rSCAN run on tetragonal Ca2BaNP (P4/mmm), at the lattice parameters of SrCa2NP finished: density of states within about 0.2 eV of the Fermi energy = 0.105 states/eV per atom
r²SCAN+rVV10 run on tetragonal Ti2SiAsTe2 (P-4m2) finished: E_f = -0.7 eV per atom
PET-OMat-S (machine-learned potential) run on tetragonal Rh4YSi6 (I-42m) finished: bulk modulus B = 152 GPa
TASK run on C4H5F2NO2 (P21/c), at 4.5 GPa finished: calculated direct gap Eg,dir = 6.897 eV
rev-vdW-DF2 run on rhombohedral Ge6SnSe8 (R-3) (remark: doubtful) finished: harmonic mean of the directional hole effective masses = 1.115 mₑ
HSEsol run on tetragonal SnCs2F4I2 (I4/mmm) finished: calculated direct gap Eg,dir = 3.868 eV
rVV10 run on orthorhombic C13H9NSe (P212121), under 4 GPa (remark: without LO-TO splitting) finished: maximum zone-center phonon frequency (no LO-TO splitting) = 3180 cm-1
GLLB-SC run on Ca2SiS4 (P21/m), on the lattice of Sr2SiS4 (remark: doubtful) finished: harmonic mean of the directional hole effective masses = 1.021 mₑ
r²SCAN+D3(BJ)-ATM+SOC run on Ga5N3As2 (C2) finished: E_f = -0.4 eV per atom
HSE06 hybrid DFT run on orthorhombic Al4ZnMgO8 (Amm2) finished: lowest photon energy hν with α ≥ 10 μm⁻¹ = 7.423 eV, reflectance (589 nm) = 7.222 %, refractive index at a wavelength of 589 nm = 1.735, k (589 nm) = 0.000, refractive index at a wavelength of 193 nm = 1.958, k (193 nm) = 0.018
r2SCAN meta-GGA run on trigonal AgLi2F3 (P-3m1) (remark: doubtful) finished: harmonic mean of the directional hole effective masses = 2.984 mₑ
GGA-PBEsol run on trigonal ZnCdSr2O2Te2 (P3m1) (remark: without LO-TO splitting) finished: maximum zone-center phonon frequency (no LO-TO splitting) = 553 cm-1